PBEsol on r²SCAN geometries predicts that nickel interstitial in amorphous CaMgSi2O6 (in charge state -1, E_F = (E_VBM + E_CBM)/2, averaged over the most favourable site per cell) (remark: not checked against measurements; a learned potential made the glass) has an E_sol vs. bulk Ni of 3.76 eV and a solution energy relative to a free Ni atom of -1.69 eV.
r²SCAN on r²SCAN+rVV10 geometries predicts that intact adsorbed HfBr4 on bare Cu(111) surface (surface concentration Γ = 1.14 nm⁻²) has a work function after adsorption of 4.77 eV.
transition-state theory on optB88-vdW//r²SCAN+rVV10 predicts that Mo(CO)6 adsorbed on a full inhibitor layer of ethanol (bound by EtOH → C2H5O* + ½ H2; 5.9 per nm²) on pristine Mo(110) (surface cell area 1.54 nm²) (remark: not checked against measurements; with estimated vibrations) has a log10(k_des/s⁻¹) for molecular desorption at 150 °C of 10.9, a log10(k_des/s⁻¹) for molecular desorption at 250 °C of 12.0 and a log10(k_des/s⁻¹) for molecular desorption at 350 °C of 12.7.
ωB97X-D3(BJ) predicts that gaseous WOCl4(OH2)⁻ (doublet, anion of: aquatetrachlorooxotungsten) has a minimum W–O distance between central atom and ligand of 1.672 Å, a maximum centre-to-ligand W–O distance of 2.484 Å, a minimum W–Cl distance between central atom and ligand of 2.357 Å, a maximum centre-to-ligand W–Cl distance of 2.405 Å, a smallest ∠(Cl–W–Cl) of 87 ° and a maximum Cl–W–Cl valence angle of 158 °.
HSE06 on r²SCAN geometries gives a Zn atom (neighbours O at 1.85, 1.97 and 1.97 Å; nearest metal Ga at 2.71 Å; 2.04 Å from the defect) at an O vacancy (charge +1; the missing O was bonded to 1 Ga and 2 Zn; nearest metals Ga at 1.7 Å, Zn at 2.0 Å, Zn at 2.1 Å, Zn at 2.9 Å and Zn at 3.8 Å) in a-GaZnO (Ga:Zn = 1:1) (remark: not checked against measurements; a learned potential made the glass; the isotropic part lacks core polarization; this form is never the stable one in HSE06) a zinc-67 isotropic hyperfine constant of 29.9 MHz, a ⁶⁷Zn hyperfine coupling A_xx (smallest-magnitude principal value) of 25.0 MHz, an intermediate-magnitude principal value of the ⁶⁷Zn hyperfine tensor of 27.2 MHz and a largest-magnitude principal value of the ⁶⁷Zn hyperfine tensor of 37.4 MHz.
ωB97M-V//r²SCAN+rVV10 predicts that NH2 on α-quartz SiO2(0001) with 9.7 geminal silanols per nm² (0.70 intact molecules per nm²) (remark: the same calculation in r2SCAN+rVV10 missed its lab check) has an adsorption energy (negative if bound) of -0.35 eV.
ωB97M-V//ωB97X-D3(BJ) gives the gas-phase dissociation InMe(NHtBu)⁻ → InMe⁻ + NHtBu (remark: not checked against measurements) a ΔE of dissociation at 0 K of 2.86 eV.
DFT-r2SCAN gives the Al(111) (fcc)/RuAl(110) (CsCl-type) contact (lowest layer listed first, 13 and 7 surface cells matched, strain within 1.2%, close-packed rows parallel) (remark: this method missed its lab check; an idealized interface; it has moments that may be an artifact) a work of adhesion between the lower Al and the upper RuAl of 3.84 J/m².
transition-state theory on RPBE//r²SCAN+rVV10 gives the etch step *Nb + *Cl → NbCl(g) (the Nb is an adatom, and takes Cl from the terrace) on Nb(110) at a terrace loading of 0.8 Cl/nm² (1.23 nm² supercell) (remark: not checked against measurements; its electronic state is in doubt; the products lie above the transition state; the saddle may be that of another motion) a log10(k/s⁻¹) for barrier crossing at 25 °C of 6.5, a log10(k/s⁻¹) for barrier crossing at 250 °C of 9.1 and a log10(k/s⁻¹) for barrier crossing at 600 °C of 10.5.
DFT-HSE06 predicts that aluminum in an interstitial position (Al_i) in ordered InAs0.25P0.75 (P-43m) (chemically ordered alloy) (remark: a lower state may be missing; this method missed its lab check) has a (3+/2+) charge transition level above the VBM of 0.70 eV, a (3+/2+) charge transition level below the CBM of 0.45 eV, a (2+/+) charge transition level above the VBM of 1.04 eV and a (2+/+) charge transition level below the CBM of 0.10 eV.
LAK gives a stack of amorphous HfO2 between TaN(001) electrodes with 4.8 extra O atoms/nm² (the stack's interface 2) (remark: one small model of the interface; the same calculation in HSE06 failed its lab check on electron barriers) a metal/oxide valence band offset, E_F − E_V(oxide) of 3.45 eV.
harmonic transition-state theory on RPBE//rev-vdW-DF2 gives the reaction Rh(hfac)* + O* → Rh* + CF3C(O)2CHC(CF3)O* on Rh(111) (hfac: hexafluoroacetylacetonate) (remark: the saddle is only one stage's, and another may be higher; DFT didn't follow the whole path) a log10(k_f/s⁻¹) at 200 °C, per site at unit coverages of -1.9, a log10(k_f/s⁻¹) at 300 °C, per site at unit coverages of 0.7, a log10(k_f/s⁻¹) at 400 °C, per site at unit coverages of 2.5 and a log10 of the reverse rate constant in s⁻¹ at 300 °C, per site at unit coverages of 9.1.
B2GP-PLYP-D3(BJ)//ωB97X-D3(BJ) predicts that the gas-phase dissociative ionization e⁻ + Sn(vinyl) → Sn⁺ + C2H3 + 2 e⁻ (remark: not checked against measurements) has a thermodynamic threshold (T = 0 K) of 9.75 eV.
ωB97M-V/SMD//B3LYP-D4 gives aqueous-phase Ge–H bond breaking by the HF2⁻ ion in Ge(GeH3)(OH)2-H (a molecular model of germanium) (explicit solvation by 3 further H2O, 1 mol dm⁻³ etchant, by an associative mechanism) (remark: this method missed its lab check; the change with temperature is unreliable; ωB97M-V's barriers for Ge and SiGe are far above those from measured etch rates) a ΔG‡ at 80 °C (maximum rise in G from the reactants or any prior minimum) of 123.8 kJ/mol and a log10(k_Eyring/s⁻¹) per bond at 80 °C with 1 mol/L etchant of -5.4.
ωB97M-V//ωB97X-D3(BJ) gives the gas-phase dissociative electron attachment e⁻ + MoO2(OiPr) → MoO2 + OiPr⁻ (remark: not checked against measurements) a thermodynamic threshold (T = 0 K) of 2.79 eV.
PBEsol + Boltzmann transport predicts that In2RhLi (Fm-3m) (remark: the same calculation in r2SCAN missed its lab check) has a resistivity due to electron-phonon scattering at 295 K of 8.28 μΩ cm, a resistivity due to electron-phonon scattering at 373 K of 10.6 μΩ cm and a resistivity due to electron-phonon scattering at 673 K of 19.4 μΩ cm.
rev-vdW-DF2 on r²SCAN+rVV10 geometries predicts that the reaction Ta-O + H2O → Ta-OH + H-O of one molecule with one Ta-O bond in amorphous Ta2O5 network (breaking one 2.06 Å bond, chosen for its low saddle-point energy, between an attacked Ta with 5 O ligands and a leaving O linking 2 Ta at an angle of 139°) (remark: barely checked against measurements; a learned potential made the glass; other bonds change too; probably about 0.2 eV too low, to judge by coupled cluster on molecules; the search is unsure in glasses with a metal; the attacked bond doesn't fully break) has a saddle-point energy (isolated molecule + pristine glass taken as zero) of -0.31 eV.
scalar-relativistic Hartree-Fock gives a pair of neutral Si and Xe atoms in vacuum (state: lowest found, energy reference: free atoms) (remark: not checked against measurements) a potential energy of interaction with the atoms 2 Å apart of 4.777 eV, a potential energy of interaction with the atoms 2.2 Å apart of 2.457 eV, a potential energy of interaction with the atoms 2.4 Å apart of 1.298 eV, a potential energy of interaction with the atoms 2.6 Å apart of 0.701 eV and a potential energy of interaction with the atoms 2.8 Å apart of 0.384 eV.
DFT-PBEsol gives antipolar orthorhombic (Pbca) ZrO2 with Al on 6.25% of the cation sites and compensating vacancies on 1.56% of the O sites (clamped to the polar phase's (111) plane at -3% biaxial strain, in its own lowest orientation, one quasi-random Zr30Al2O63 cell) (remark: not checked against measurements) a calculated band gap E_g (counting any defect levels) of 3.70 eV.
DFT-r2SCAN predicts that an O vacancy with added 2 H near the interface of amorphous HfO2 on amorphous InGa3Zn2O8 (0.2 Å into the amorphous HfO2 from interface 1) (remark: one site in one model; includes a wider rearrangement of the stack; a lower structure may be missing; the passivant doesn't stay bonded at the defect; not checked against measurements) has a passivation energy with respect to molecular H2 for E_F at midgap of amorphous InGa3Zn2O8 (exothermic < 0) of -2.88 eV.
r²SCAN+rVV10 predicts that antiparallel bilayer PtSe2 sliding from AbC AcB to AbC BaC stacking (anion sites in capitals, lowest plane first, at a biaxial strain of -4%) (remark: not checked against measurements) has a strained lattice constant a (fixed at the isolated layer's value at this strain) of 3.540 Å, a change in the electrostatic potential offset (upper vacuum plateau minus lower) of -128.1 mV, a switchable out-of-plane polarization P_2D (half the absolute change in dipole per area) of 0.567 pC/m, a layer-layer binding energy of 19.51 meV/Å^2, an energy barrier for interlayer sliding of 17.54 meV per unit cell and a sliding energy barrier per unit area of 1.616 meV/Å^2.
PBE0-D3(BJ)//ωB97X-D3(BJ) gives gaseous ReI5 (name: rhenium pentaiodide) (remark: not checked against measurements; includes a large, rough spin-orbit shift) an ionisation energy (vertical) of 8.04 eV.
scalar-relativistic CCSD(T) gives a pair of neutral N and Tc atoms in vacuum (state: lowest found, energy reference: free atoms) (remark: not checked against measurements) a potential energy of interaction with the atoms 0.7 Å apart of 196.0 eV, a potential energy of interaction with the atoms 0.8 Å apart of 107.0 eV, a potential energy of interaction with the atoms 0.9 Å apart of 57.55 eV, a potential energy of interaction with the atoms 1 Å apart of 29.99 eV, a potential energy of interaction with the atoms 1.1 Å apart of 14.14 eV and a potential energy of interaction with the atoms 1.2 Å apart of 5.003 eV.
ωB97M-V//ωB97X-D3(BJ) gives gaseous Sb(SiMe3) (name: (trimethylsilyl)antimony) a ground state multiplicity M of 3.
ωB97M-V/SMD//B3LYP-D4 predicts that Si-N bond breaking by H2O (H3PO4-assisted, aqueous, Si3N4 cluster model Si(NH2)F2-NHSiH3) (explicit solvation by 3 further H2O, 1 mol dm⁻³ etchant, by an associative mechanism) (remark: this method missed its lab check; in ωB97M-V/SMD it lies below a neighboring minimum, so is no barrier from that side) has a G(TS4) − G(separated reactants) for H transfer at 25 °C of -57.3 kJ/mol and a Gibbs energy of the seventh transition state relative to the separated reactants (H transfer, 25 °C) of -54.3 kJ/mol.
DFT-r2SCAN predicts that fluorine at the zirconium position (FZr) in ZrSi2 (zirconium disilicide) (Cmcm) (remark: a host atom left its site as it relaxed) has a ΔV_rel, 216-site supercell of -1.6 Å^3, a minimum interatomic distance between the defect atom and Si of 1.66 Å, a distance of the F defect atom from the centre of its site of 0.11 Å and a Bader charge on the F point-defect atom of -0.97 e.
PBE0-D3(BJ)/SMD//B3LYP-D4 predicts that the wet-etch step in which HF in water breaks the Si-O bond of the SiO2 cluster model Si(OSiH3)F2-OSiH3 (extra explicit waters: 6, etchant: 1 M, mechanism: associative, path: alternative to the lowest found) (remark: this method missed its lab check) has a ΔG‡ at 25 °C (maximum rise in G from the reactants or any prior minimum) of 56.2 kJ/mol.
ωB97M-V//ωB97X-D3(BJ) predicts that the gas-phase dissociation MoCp2Cl2⁺ → MoCpCl2⁺ + Cp (remark: not checked against measurements) has a ΔE of dissociation at 0 K of 3.23 eV.
transition-state theory on rev-vdW-DF2//r²SCAN+rVV10 predicts that the etch step *WF3 + *F → WF4(g) (the W is an adatom, and takes F from the terrace) on W(110) at a terrace loading of 0.9 F/nm² (1.13 nm² supercell) (remark: not checked against measurements; the products lie above the transition state) has a log10(k/s⁻¹) for barrier crossing at 25 °C of -3.4, a log10(k/s⁻¹) for barrier crossing at 250 °C of 3.7 and a log10(k/s⁻¹) for barrier crossing at 600 °C of 7.4.
rev-vdW-DF2//r²SCAN+rVV10 gives the reaction HCl(g) → HCl(surface, split or whole) on HCl/In2O3(111) (bixbyite phase, coverage 0.6 nm⁻², clean starting surface) (1.78 nm² supercell) (remark: not checked against measurements) an average ΔE of reaction over the coverage range from zero to the present coverage of -2.43 eV.
B2GP-PLYP-D3(BJ)//ωB97X-D3(BJ) predicts that the gas-phase dissociative electron attachment e⁻ + PdCl2(PMe3) → PdCl(PMe3)⁻ + Cl (remark: not checked against measurements) has a thermodynamic threshold (T = 0 K) of 0.87 eV.
rev-vdW-DF2 predicts that the reaction IrH(PF3)4(g) + 9/4 O2(g) → Ir(s) + 4 POF3(g) + 1/2 H2O(g) (remark: this method missed its lab check, putting depositions too far uphill) has an electronic energy of reaction of -10.29 eV, a ΔG_rxn (200 °C, each gas at 1 bar) of -10.90 eV, a ΔG_rxn (300 °C, each gas at 1 bar) of -11.04 eV and a ΔG_rxn (400 °C, each gas at 1 bar) of -11.16 eV.